DFT results

crystal & case & theory & remark & energy relative to the bulk β (C2/m) phase and free H2O at 0 K [meV per cation] & energy of the crystal that it was cut from relative to the bulk β (C2/m) phase [meV per cation] \\
\hline
unsupported ultrathin film of alpha-phase Ga$_2$O$_3$ (corundum, R-3c) consisting of 6 cation layers parallel to (11-20) & indexed on a 5.0 × 5.0 × 13.4 Å cell, with 2 H2O taken up on each face per 39 Å² cell & r²SCAN on r²SCAN+rVV10 geometries & not checked against measurements & 85.2 & 28.6 \\